DFT results

DFT (PBEsol) predicts that Mg3STe2 in Imm2 has an effective mass of electrons of 0.20 m_0.
DFT (PBEsol) predicts that In3GaS6 in R3 has an effective mass of electrons of 0.07 m_0.